Computed values

DFT (r2SCAN) run on copper dialuminide (I4/mcm), pair of Mn atoms, each substituting for Cu,, θ phase structure, 96-site supercell (remark: not checked against measurements; the functionals find different magnetic states) finished: binding energy (of the most stable configuration found, positive if they attract) = 0.212 eV
LAK on r2SCAN geometries run on amorphous multicomponent oxide with In, Ga and Zn cations in a mole ratio of 3:2:1, In atom (bonded to 6 O; 2.67 Å from the defect) at interstitial H (charge -1; as a hydroxyl; nearest metals Ga at 2.5 Å, In at 2.7 Å, In at 2.9 Å, In at 2.9 Å and In at 3.0 Å) (remark: such values missed their lab check, which had only other elements; a learned potential made the glass; it may ionize in a larger cell; metals trap two of the electrons, and in HSE06 such forms are almost never as stable as charge +1; includes a lasting rearrangement of the glass) finished: quadrupole coupling C_Q of ¹¹⁵In = 44 MHz
harmonic transition-state theory on rev-vdW-DF2 run on step Rh(1,5-COD)(Cp)* ⟶ Rh(cyclo[CH₂CH₂CHCHCH₂CHCHCH])(Cp)* + H* on the (211) surface of Rh, cod: 1,5-cyclooctadiene (remark: this method missed its lab check on barriers; an adsorbate's ring lies on the surface, and has nearly left its metal) finished: log10 of the forward rate constant in s⁻¹ (200 °C) = 9.7, log10 of the forward rate constant in s⁻¹ (300 °C) = 10.3, log10 of the forward rate constant in s⁻¹ (400 °C) = 10.7, log10 of the backward rate constant in s⁻¹ (300 °C, per site at unit coverages) = -1.2
BEEF-vdW on rev-vdW-DF2 geometries run on bare (110)-oriented RuO₂ surface, ordered monolayer of the sulfonic acid C4H10O3S (R-SO3H → RSO3* + H*, R = butyl, H* on a surface anion), 3.4 molecules per nm², 2 per cell (remark: not checked against measurements; r2SCAN+rVV10's magnetism here may be an artefact) finished: work function of the uncoated surface = 5.79 eV
HSE06 (partly with r2SCAN force constants) + T-matrix and Boltzmann transport run on cubic diamond (carbon), Arᵢ, neutral (remark: the same calculation in r2SCAN missed its lab check; rough, as it's largely extrapolated to long waves; from a small supercell, whose images affect the defect strongly) finished: lattice thermal conductivity at 300 K (1e21 defects/cm³) = 236 W/(m K)
r2SCAN-D4//ωB97X-D3(BJ) run on gas-phase abstraction Cu(hfac)(vtms) + OH → Cu(Si(CH2)(CH3)2(CHCH2))(hfac) + H2O, hfac: hexafluoroacetylacetonate, vtms: vinyltrimethylsilane, SiC5H12 (remark: the same calculation in ωB97M-V missed its lab check on activation energies) finished: activation enthalpy at 298 K (from separated reactants, doublet path) = -44.2 kJ/mol
HSE06 on r2SCAN geometries run on amorphous In-Ga-Zn oxide (In:Ga:Zn = 1:2:1), O atom (neighbours Ga at 1.80 Å (which has 4 O), Ga at 1.85 Å (4 O), Zn at 2.11 Å (4 O); 2.68 Å from the defect) at an O vacancy holding one H (charge -1; as H on metal; the missing O was bonded to 2 Ga and 1 Zn; nearest metals Ga at 1.4 Å, Ga at 2.1 Å, Zn at 2.6 Å, Ga at 2.9 Å and Ga at 3.1 Å) (remark: such values missed their lab check; a learned potential made the glass; it may ionize in a larger cell; metals trap two of the electrons, and in HSE06 such forms are almost never as stable as charge +1) finished: quadrupole coupling C_Q of ¹⁷O = 5.89 MHz, field-gradient asymmetry η = 0.38
r2SCAN+rVV10 run on individual Ni adatom on Cu(100) at +3% (tensile) in-plane biaxial strain finished: distance to the nearest Cu atom (at its lowest site) = 2.34 Å, height above the clean surface's outermost atom (at its lowest site) = 1.38 Å, Bader charge (at its lowest site) = -0.01 e, magnitude of its Hirshfeld spin moment (at its lowest site) = 0.92 μB